Computed values

- TaMoS₂Se₂ (P3m1, No. 156): PBE+D3(BJ) lattice constant a 3.290 angstrom, lattice parameter c 12.31 angstrom
- Cu₂Al₃ (P3̄m1, No. 164), Al-site Hg (HgAl) (11-fold site), +1.6% biaxial strain in the (0001) plane, 1/27 doping: PET-OMat-S (machine-learned potential) substitution energy E_sub 0.54 eV
- (110)-oriented Ba₂YNbO₆ surface (Fm3̄m, No. 225), 12.0 Å thick film: r²SCAN VBM depth below vacuum 5.41 eV
- (001)-oriented Nb₂CN surface (Pmmn, No. 59), 12.5 Å thick film: r²SCAN density of states within about 0.2 eV of the Fermi energy 0.426 states/eV per atom